Simulation summary

Crystal, Symmetry, Case, Method, Surface energy [J/m2]
L11 NiCu, R-3m, "(11-20) surface, 7.5 Å film", DFT (PBE), 1.95